Simulation summary

According to r2SCAN, the recoil ejection of Br from the surface of hydroxylated monoclinic HfO2(-111) surface carrying 2.3 terminal and 2.3 bridging OH per nm², modified by Br substitution of OH at 3.1 per nm² (Br atom 0.29 Å below the topmost atom, with 2 Br-Hf bonds to the surface, recoil along the outward surface normal, 1.31 nm² cell, 0 K) has a mean d_Br-Hf to the surface prior to the kick of 2.75 Å, a QTAIM charge of the kicked Br atom prior to the kick of -0.63 e and an average Bader charge on the bonded Hf neighbours prior to recoil of 2.58 e.
At the PBEsol level, randomly placed Ag atoms on Mo sites in Mo [Im-3m] (12.0 per 100 lattice sites) shows a typical nearest-neighbour Ag–Ag separation of 2.89 Å, a typical distance d(Ag–Mo) to the closest Mo atom of 2.74 Å and a typical nearest-neighbour Mo–Mo separation of 2.64 Å.
According to DD-RSH-CAM, a F dopant on a P site in ordered In0.5Al0.5P [P-4m2] has a shortest F–Al bond length, q = +2 of 1.69 Å, a F displacement from the ideal lattice site, charge state +2 of 0.79 Å, a shortest F–Al bond length, q = 0 of 1.89 Å, a F displacement from the ideal lattice site, charge state 0 of 1.17 Å, a shortest F–Al bond length, q = -2 of 1.69 Å and a F displacement from the ideal lattice site, charge state -2 of 1.14 Å.
At the r2SCAN level, a Si dopant on a Hf site paired with a W dopant on a Hf site in ordered Hf0.5Zr0.5O2 [Pc] (polar orthorhombic phase, Hf and Zr in alternate (001) planes, charge +2, C1 symmetry, atom: the defect's Si, with 4 O as neighbours) shows a highest single-atom vibrational wavenumber with all other atoms frozen of 628 1/cm, a ν̃_E (intermediate-stiffness axis, all other atoms fixed) of 604 1/cm and a ν̃_E (softest axis, all other atoms fixed) of 514 1/cm.
At the r2SCAN level, an O-vacancy–2H complex near the interface of an Al2O3 overlayer on GaN(0001) (0.8 Å deep in a-Al2O3 on Ga-face GaN (0001), interface 1) (remark: one site in one model; a lower structure may be missing; not checked against measurements) shows a passivation reaction energy relative to H2 molecules, with the Fermi level at GaN midgap (negative if exothermic) of -0.57 eV.
According to r2SCAN, Ga on Si's site next to a vacancy of Si in 4H-SiC [P63mc] (on the hexagonal site of Si and the quasi-cubic site of Si, net spin 3 μB at charge -2 and 2 μB at charge -3) (remark: the spin is unsure; the pair isn't bound at some charges; from an extrapolated curve; such barriers missed their lab check, and real ones can be far lower) has a classical barrier for electron capture at charge state -2 (configuration-coordinate diagram) of 0.00 eV.
At the HSE06 level, a Ca dopant on a Ga site paired with a Ga vacancy defect in beta-Ga2O3 [C2/m] (charge -1, spin 1/2, on the Ga site with 4 O at a mean 1.84 Å and the Ga site with 6 O at a mean 2.00 Å, about C1 symmetry, nucleus: Ga with 4 O at 1.83 to 1.85 Å, 3.96 Å from the atom with the most spin) (remark: the isotropic part lacks core polarization) shows a ⁶⁹Ga principal hyperfine coupling constant (smallest in magnitude) of 3.32 MHz, a ⁶⁹Ga principal hyperfine coupling constant (second largest in magnitude) of 3.72 MHz and a principal value of A(⁶⁹Ga) with the greatest magnitude of 6.41 MHz.
At the r²SCAN+rVV10 level, Co_3 on clean α-MoO3(010) (lowest-energy 2D structure, lying flat) shows a minimum Co–Co distance within the cluster of 2.35 Å, a minimum distance to surface O atoms of 1.83 Å, a net atomic charge summed over the cluster, Bader method of 2.47 e, a cluster net spin magnetic moment from Hirshfeld analysis of 5.8 μB and an adhesion energy relative to the free cluster frozen in its supported geometry (positive = bound) of 7.43 eV.
At the RPBE//r²SCAN+rVV10 level, the removal of one surface atom as H2O(g) on rutile-type TiO2(110) slab with 7.8 HBr per nm² adsorbed on its originally bare surface (A = 1.15 nm² per surface cell) (remark: not checked against measurements; a rebuilt layer, which a real surface needn't reach; an upper bound; sensitive to the slab's thickness) shows an energy of removal at the most favourable site found, using surface ligands where any are needed of 0.29 eV.
According to HSE06, Re on Al's site in Al2SbAs [P-4m2] (an ordered alloy, with the pure elements as reservoirs) (remark: a hybrid suits this metal reservoir poorly; not checked against measurements) has a ΔH_f (E_F = E_VBM + E_g/2) of 3.81 eV, a favored charge state for the Fermi level at the gap center of 0.00 e, a defect formation energy at the valence band maximum (q = +1) of 3.38 eV and a defect formation energy at the valence band maximum (q = 0) of 3.81 eV.
At the LAK ΔSCF on r²SCAN geometries level, an O atom (neighbours Zn at 1.95 Å (which has 4 O), In at 2.07 Å (5 O), In at 2.14 Å (6 O), In at 2.25 Å (5 O); 2.55 Å from the defect) at an O vacancy (charge 0; the missing O was bonded to 3 In and 1 Zn; nearest metals Zn at 1.6 Å, In at 2.0 Å, In at 2.0 Å, In at 2.9 Å and In at 3.1 Å) in In-Zn-O in the amorphous phase (In:Zn at. ratio 1:1) (remark: not checked against measurements; a learned potential made the glass) shows an oxygen 1s core-level binding energy minus its mean value in the film without defects of 0.09 eV.
According to r²SCAN+rVV10, acetylacetone (enol) adsorbed on hydroxylated α-Al2O3(1-102), with 4.1 terminal OH and 4.1 bridging OH per nm² (adsorbed without dissociation, 0.82/nm²) (remark: at best metastable, as a reacted form is lower in r2SCAN+rVV10) has a surface preparation energy (distortion to the adsorption geometry) of 0.48 eV, an adsorbate strain energy (distortion/interaction analysis) of 0.57 eV, an interaction energy of the deformed adsorbate and surface of -2.85 eV and a nonlocal correlation contribution to the adsorption energy (dispersion) of -0.47 eV.
At the PBEsol level, Hf0.5Zr0.5O2 in the polar orthorhombic Pca2_1 phase (Hf16Zr16O64 SQS (one configuration), (011) film strained biaxially by +2%, collective polarization reversal, anions crossing the cation planes, Pbcm-mediated) (remark: the same calculation in r2SCAN+rVV10 missed its lab check; real films switch at far lower fields) shows an intrinsic coercive field from the maximum slope of the switching path, forward of 15.2 MV/cm and a homogeneous-switching coercive field from the path's steepest slope, backward of 15.4 MV/cm.
According to LDA, polar orthorhombic (Pca21) HfO2 with Y on 6.25% of the cation sites and W on 3.12% of the cation sites (stress-free, one quasi-random Hf29Y2WO64 cell, single domain, axis 1 the long one and 3 along the polarization as counted from fluorite) (remark: not checked against measurements) has a C44 of 93 GPa, a C55 of 97 GPa and a C66 of 137 GPa.
At the r2SCAN level, decohesion at a (111) layer of gallium atoms substituting for iridium in Ir [Fm-3m] (Ga in the uncleaved crystal, Ga areal density 3.91 nm⁻², i.e. 1 per 4 primitive 2D cells, uncharged cell, interlayer spacing 2.22 Å at the cut) shows a Bader charge on Ga of 0.97 e, a minimum Ga-Ir distance of 2.72 Å and an out-of-plane expansion at the sheet of 0.02 Å.
According to ωB97M-V/SMD//B3LYP-D4, the HF-mediated hydrolysis of the Si–Br bond on halogen-etched silicon in aqueous media (cluster model: SiH2(SiH3)–Br) (3 additional explicit H₂O, etchant at 1 mol L⁻¹, associative reaction path) (remark: this method missed its lab check; another of the molecules may react from a side branch more easily; rough, as its top isn't a saddle) has a gas-phase electronic contribution to the activation free energy at 25 °C of -21.3 kJ mol⁻¹, a continuum solvation contribution to ΔG‡ at 25 °C of 1.5 kJ mol⁻¹, a zero-point component ΔE_ZPE of the Gibbs activation energy at 25 °C of 3.7 kJ mol⁻¹, a ΔH_therm contribution to ΔG‡(25 °C) of 2.5 kJ mol⁻¹ and a contribution of the entropy of activation to ΔG‡ at 25 °C (−TΔS‡) of 45.8 kJ mol⁻¹.
According to LAK ΔSCF on r²SCAN geometries, an O atom (neighbours Ga at 1.87 Å (which has 4 O), Ga at 1.88 Å (4 O), Ga at 1.91 Å (4 O)) in In-Ga-O in the amorphous phase (In:Ga at. ratio 1:2) (pristine, quenched model 5) (remark: not checked against measurements; a learned potential made the glass) has an oxygen 1s core-level binding energy minus its mean value in the film without defects of 0.63 eV.
At the LAK on r²SCAN geometries level, a Ga atom (bonded to 4 O; 4.00 Å from the defect) at an O vacancy (charge +2; the missing O was bonded to 2 In and 1 Ga; nearest metals In at 2.3 Å, Ga at 2.3 Å, In at 2.4 Å, Ga at 3.2 Å and In at 3.4 Å) in In-Ga-O in the amorphous phase (In:Ga at. ratio 3:1) (remark: such values missed their lab check; a learned potential made the glass; includes a lasting rearrangement of the glass) shows a C_Q (e²qQ/h) of ⁷¹Ga of 20.7 MHz.
At the r²SCAN+rVV10 level, the reaction As4(g) → As4* (adsorption of a growth species) on clean InP(110) slab (lateral cell size 1.47 nm²) (remark: not checked against measurements) shows an adsorption energy (negative = exothermic) of -0.84 eV.
At the r²SCAN+rVV10 level, one Se atom on free-standing monolayer h-BN with a six-atom hole (one ring) (remark: r2SCAN+rVV10 missed the one such barrier measured; the atom falls into the opening, which then holds it; leaving the opening costs more) shows a barrier height for translocation through the sheet starting from where it lands of 0.00 eV.
At the HISS level, interstitial O near the orthorhombic Hf0.5Zr0.5O2(100)/amorphous SiO2 interface (3.0 Å into the orthorhombic Hf0.5Zr0.5O2 from interface 2, bonded to 1 Hf + 2 Zr at charge +1, bonded to 1 Hf + 2 Zr at charge -2, Fermi level at the VBM of orthorhombic Hf0.5Zr0.5O2, against O2 molecules) (remark: one site in one model; the defect moves or rebonds away from this site; not checked against measurements) shows a ΔH_f (q = 0) of 1.24 eV.
At the LAK with a full core hole on r²SCAN geometries level, an O atom (of a hydroxyl; neighbours Zn at 1.98 Å (which has 4 O), Zn at 2.00 Å (4 O), In at 2.20 Å (5 O); H at 1.007 Å; 1.01 Å from the defect) at interstitial H (charge +1; as a hydroxyl; nearest metals Zn at 2.4 Å, Zn at 2.4 Å, In at 2.6 Å, Ga at 2.7 Å and In at 2.9 Å) in amorphous In-Ga-Zn oxide (In:Ga:Zn = 5:1:6) (remark: such values missed their lab check; a learned potential made the glass) shows a ΔE_onset (O K-edge XAS, relative to the same atom without the defect) of 2.29 eV and a change in oxygen K-edge X-ray absorption centroid energy from that of the same atom without the defect of 1.08 eV.
At the r²SCAN+rVV10 level, a cluster of 3 Co atoms on the bare monoclinic ZrO2(-111) surface (lowest-energy 2D structure, lying flat) shows a minimum Co–Co distance within the cluster of 2.27 Å, a minimum distance to surface O atoms of 1.96 Å, a net atomic charge summed over the cluster, Bader method of 0.44 e, a cluster net spin magnetic moment from Hirshfeld analysis of 5.4 μB and an adhesion energy relative to the free cluster frozen in its supported geometry (positive = bound) of 4.61 eV.
At the RPBE on rescaled r²SCAN geometries level, an added fluorine atom in amorphous Cu50Ta50 (1 cell, minimum-energy site, neighbor distances d(Ta) = 2.14, 2.15, 2.23, 2.26 Å, excl. ZPE) (remark: not checked against measurements; a learned potential made the glass) shows a solution energy E_sol at the lowest-energy site (per atom, referenced to F2 gas) of -2.00 eV.